First-principles data

At the CCSD(T)//ωB97X-D3(BJ) level, gaseous Mg(NHMe)2 (name: bis(methylamido)magnesium) (remark: not checked against measurements) shows a VIE of 8.04 eV, an IP_ad of 7.75 eV, an EA_adiab of 0.31 eV and a vertical electron detachment energy of the anion of 0.85 eV.
At the r2SCAN-D4//ωB97X-D3(BJ) level, gaseous RuI2 (name: ruthenium diiodide) (remark: not checked against measurements) shows a VIE of 8.64 eV and an EA_adiab of 2.73 eV.
At the r2SCAN-D4//ωB97X-D3(BJ) level, gaseous ZnH(iPr) (name: hydrido(isopropyl)zinc) (remark: not checked against measurements) shows a VIE of 8.70 eV and an IP_ad of 8.10 eV.
According to B2GP-PLYP-D3(BJ)//ωB97X-D3(BJ), gaseous OsO2Cl2 (name: dichlorodioxoosmium) (remark: not checked against measurements) has a VIE of 9.71 eV, an IP_ad of 9.49 eV, an EA_v of 2.03 eV, an EA_adiab of 2.59 eV and a vertical electron detachment energy of the anion of 2.65 eV.
According to B2GP-PLYP-D3(BJ)//ωB97X-D3(BJ), gaseous La(CF3)2 (name: bis(trifluoromethyl)lanthanum) (remark: not checked against measurements; the neutral has a lower form) has a VIE of 6.11 eV, an AIE (cation rearranges) of 4.26 eV, an EA_v of 0.86 eV and an adiabatic electron affinity EA_ad (anion undergoes rearrangement) of 3.03 eV.
According to PBE0-D3(BJ)//ωB97X-D3(BJ), gaseous FeF3 (name: iron trifluoride) (remark: not checked against measurements) has a VIE of 13.17 eV, an IP_ad of 12.53 eV, an EA_v of 2.95 eV, an EA_adiab of 3.25 eV and a vertical electron detachment energy of the anion of 3.68 eV.
According to B2GP-PLYP-D3(BJ)//ωB97X-D3(BJ), gaseous MnOBr2 (name: dibromooxomanganese) (remark: not checked against measurements; spin-contaminated; an electronic state is unsure) has a VIE of 11.01 eV.
According to B2GP-PLYP-D3(BJ)//ωB97X-D3(BJ), gaseous AsH(NHMe)2 (name: bis(methylamino)arsine) (remark: not checked against measurements) has a VIE of 8.47 eV and an IP_ad of 7.87 eV.